Simulation summary

GLLB-SC predicts that orthorhombic indium aluminum phosphide InAl2P3 (space group Cmc21) (remark: doubtful) has an electron effective mass m* of 0.36 m_e.
GGA-PBEsol predicts that monoclinic strontium zinc tungstate (remark: doubtful) has an electron effective mass m* of 1.86 m_e.